Simulation summary

Compound, Method, Remark, Result
a-Ta0.54Hf0.46O2.27, r2SCAN+rVV10, a learned potential made the glass, density ρ 8.399 g cm⁻³; E 117 GPa; average cation coordination number 6.01; bond length (mean) 2.030 Å; per-atom formation energy -3.32 eV/atom
a-Ta0.61Nb0.33W0.06O2.53, r2SCAN+rVV10, a learned potential made the glass, density ρ 6.133 g cm⁻³; E 76.8 GPa; average cation coordination number 5.61; bond length (mean) 1.953 Å; per-atom formation energy -2.90 eV/atom
a-Hf0.55La0.36Ta0.09O1.865, r2SCAN with HSE06's shift, a learned potential made the glass, theoretical Tauc bandgap Eg 5.19 eV; n (λ = 633 nm) 2.085
a-Ge0.05Te0.2Se0.75, r2SCAN+rVV10, a learned potential made the glass, density ρ 4.585 g cm⁻³; E 14.1 GPa; average CN 2.15; bond length (mean) 2.463 Å; per-atom formation energy 0.0542 eV/atom
Ti0.58Zr0.11Si0.31 metallic glass, r2SCAN, a learned potential made the glass, density ρ 4.661 g cm⁻³; average CN 11.9; bond length (mean) 2.863 Å; per-atom formation energy -0.454 eV/atom
amorphous Si40Al36Ta24 oxynitride with 37% N, HSE06, a learned potential made the glass, theoretical Eg including tail states 3.68 eV
amorphous Ga37Sn30Si22Zn11 oxide, r2SCAN with HSE06's shift, a learned potential made the glass, theoretical Tauc bandgap Eg 3.18 eV; n (λ = 633 nm) 1.857
a-Ge0.48Te0.13Se0.39, r2SCAN with HSE06's shift, "a learned potential made the glass; this method failed a lab check: Tauc gap, between like materials", theoretical Tauc bandgap Eg 0.652 eV
amorphous Hf61Zr23Mg16 oxynitride with 9% N, r2SCAN with HSE06's shift, a learned potential made the glass, theoretical Tauc bandgap Eg 4.41 eV; n (λ = 633 nm) 2.121
a-Ga0.34In0.33Zn0.33O1.33, r2SCAN+rVV10, a learned potential made the glass, density ρ 5.927 g cm⁻³; E 106 GPa; average cation coordination number 4.78; bond length (mean) 2.020 Å; per-atom formation energy -1.79 eV/atom
a-As0.19S0.81, HSE06, a learned potential made the glass, theoretical bandgap without tail states 2.91 eV
a-Bi0.58Nb0.35Ti0.07O1.885, r2SCAN+rVV10, a learned potential made the glass, density ρ 7.038 g cm⁻³; E 58.6 GPa; average cation coordination number 5.57; bond length (mean) 2.167 Å; per-atom formation energy -2.14 eV/atom
"a-HfLaZrOxNy (Hf:La:Zr = 54:26:20, O:N = 59:41)", r2SCAN, a learned potential made the glass, total dielectric constant (electronic + ionic) 25.5
a-Ta0.61Zr0.22Mg0.17O2.135, r2SCAN+rVV10, a learned potential made the glass, density ρ 6.837 g cm⁻³; E 104 GPa; average cation coordination number 5.69; bond length (mean) 2.013 Å; per-atom formation energy -3.16 eV/atom
amorphous Ge36As29Te35, r2SCAN with HSE06's shift, "a learned potential made the glass; this method failed a lab check: Tauc gap, between like materials", theoretical Tauc bandgap Eg 0.617 eV
amorphous Hf77Nb16Si7 oxide, r2SCAN+rVV10, a learned potential made the glass, density ρ 7.950 g cm⁻³; E 124 GPa; average cation coordination number 6.15; bond length (mean) 2.066 Å; per-atom formation energy -3.50 eV/atom
a-Zr0.67B0.1N0.23, r2SCAN, a learned potential made the glass, density ρ 6.339 g cm⁻³; average CN 10.6; bond length (mean) 2.876 Å; per-atom formation energy -0.821 eV/atom
a-Al0.79Ti0.13Zr0.08O1.605, r2SCAN, a learned potential made the glass, total dielectric constant (electronic + ionic) 10.4
a-Si0.85Y0.15O1.925, r2SCAN+rVV10, a learned potential made the glass, density ρ 2.722 g cm⁻³; E 76.9 GPa; average cation coordination number 4.28; bond length (mean) 1.753 Å; per-atom formation energy -3.08 eV/atom
Co0.61Ni0.29Ta0.1 metallic glass, r2SCAN, a learned potential made the glass, density ρ 10.22 g cm⁻³; average CN 12.4; bond length (mean) 2.541 Å; per-atom formation energy 0.0595 eV/atom
amorphous Zn56Sn33Al11 oxide, r2SCAN+rVV10, a learned potential made the glass, density ρ 5.766 g cm⁻³; E 118 GPa; average cation coordination number 4.87; bond length (mean) 2.003 Å; per-atom formation energy -1.84 eV/atom
"a-HfZrAlOxNy (Hf:Zr:Al = 44:31:25, O:N = 72:28)", r2SCAN+rVV10, a learned potential made the glass, density ρ 7.094 g cm⁻³; E 151 GPa; average cation coordination number 5.69; bond length (mean) 2.077 Å; per-atom formation energy -2.98 eV/atom
a-Si0.91Al0.09O1.955, HSE06, a learned potential made the glass, theoretical Eg including tail states 6.32 eV
a-Ge–Te (20 at.% Ge and 80 at.% Te), r2SCAN+rVV10, a learned potential made the glass, E 19.1 GPa; average CN 2.53; bond length (mean) 2.721 Å; per-atom formation energy 0.0788 eV/atom